DFT results

Within r²SCAN+rVV10, Cs₃Ge₂Cl₉ in P3m1, no. 156 is found to have a Ge–Cl nearest-neighbor distance of 2.30 Å and a Cs–Cl nearest-neighbor distance of 3.59 Å.